formula  symmetry  method  result
Sr3Pa2PuAs6  C2/m  r²SCAN+rVV10  As 4s orbital occupancy per atom 1.5; normalized first moment of the occupied As 4s projected density of states about EF -10.41 eV; As 4p orbital occupancy per atom 4.0; normalized first moment of the occupied As 4p projected density of states about EF -2.41 eV
Rb2KThF8  I-4m2  r2SCAN  total ms (with SOC) 0.99 μB per formula unit
Mg4SnSb  P4/mmm  r2SCAN  interband imaginary permittivity ε″ at 0.5 eV 22; interband imaginary permittivity ε″ at 0.75 eV 4.7; interband imaginary permittivity ε″ at 1 eV 1.3; interband imaginary permittivity ε″ at 1.25 eV 1.4; interband imaginary permittivity ε″ at 1.5 eV 1.5; interband imaginary permittivity ε″ at 2 eV 3.0
Mn3Ni  Fm-3m  r2SCAN  Mn 3d orbital occupancy per atom 5.6; normalized first moment of the occupied Mn 3d projected density of states about EF -3.41 eV; Ni 3d orbital occupancy per atom 8.8; normalized first moment of the occupied Ni 3d projected density of states about EF -2.42 eV